Task: estimate the sX-LDA result for the (11-20) surface plane of ZnCd₄S₄Se (R3m) (8.2 Å thick).
Answer: CBM depth below vacuum 4.31 eV

Q: What does HISS give for the (11-20) surface plane of SnGe₄SSe₄ (R3m) (3.9 Å thick)?
A: The CBM depth below vacuum is 3.72 eV.

Task: estimate the DFT-r2SCAN result for the (11-20) surface plane of ZnHgMg₂S₄ (P3m1) (6.0 Å thick).
Answer: CBM depth below vacuum 3.58 eV

Task: estimate the r2SCAN+rVV10 result for the (101) surface of BaCaPb (P4/nmm) (8.9 Å film).
Answer: CBM depth below vacuum 3.67 eV

Q: What does DFT-PBEsol give for the (010) surface plane of CdCu₂SiSe₃Te (Cm) (12.3 Å thick)?
A: The CBM depth below vacuum is 4.19 eV.

Q: What does BEEF-vdW give for the (100) surface plane of InSc₂N₃ (Pmmn) (9.6 Å thick)?
A: The CBM depth below vacuum is 3.98 eV.

Task: estimate the HSEsol result for the (001) surface plane of Pd₃K₂Te₄ (Fmmm) (20.2 Å thick).
Answer: CBM depth below vacuum 3.08 eV

Q: What does rSCAN give for the (10-10) surface plane of CdPbSe₂ (P6₃mc) (3.7 Å thick)?
A: The CBM depth below vacuum is 3.83 eV.

Q: What does PBEsol+D3(BJ) give for a sheet of Ga₆Te₅Se (Cm) (1L nanosheet) (remark: doubtful)?
A: The CBM depth below vacuum is 3.39 eV.

Task: estimate the HSE03 result for the (110) surface of Mg2CdN2 (I4/mmm) (4.4 Å film) (remark: doubtful: this k-mesh is coarse for a metal).
Answer: CBM depth below vacuum 3.34 eV

Q: What does r2SCAN+rVV10 give for a sheet of CoSBr (C2/m) (1L nanosheet)?
A: The CBM depth below vacuum is 4.84 eV.

Task: estimate the optB88-vdW result for the (010) surface plane of PbK₂SSe (P2₁/m) (6.5 Å thick).
Answer: CBM depth below vacuum 1.44 eV

Task: estimate the TM result for the (111) surface plane of Cs₂PoI₆ (Fm-3m) (20.3 Å thick).
Answer: CBM depth below vacuum 4.05 eV

Q: What does HISS give for a sheet of BiSbSeTe₂ (Cm) (1L nanosheet)?
A: The CBM depth below vacuum is 4.33 eV.

Task: estimate the DFT-PBEsol result for the (11-20) surface of MgPbSnSe3 (P3m1) (8.3 Å film).
Answer: CBM depth below vacuum 3.64 eV

Task: estimate the SCAN result for the (100) surface plane of GeSi₅ (Pmn2₁) (hydrogen-terminated film, 7.7 Å thick).
Answer: CBM depth below vacuum 3.41 eV